Within RPBE, ordered ZnTe0.5Se0.5 [P-4m2] ((100)-plane biaxial strain: +1%) is found to have a mean atomic volume of 29 Å³/atom.